Compound  System  Functional  Remark  Vertical level above valence band of amorphous InGaZn4O7 (charge 0 to -1) [eV]  Relaxation energy after the vertical transition (charge 0 to -1) [eV]  Mass-weighted displacement ΔQ between the charge states (0/-1) [amu^½ Å]
In substituting for Hf near the a-HfO₂/a-InGaZn₄O₇ interface  0.6 Å into the amorphous HfO2 from interface 2, at a site bonded to 7 O  HSE06 hybrid DFT  one site in one model; a metastable level; not converged with the cell's size; this method missed its lab check; includes rebonding  2.69  1.70  6.6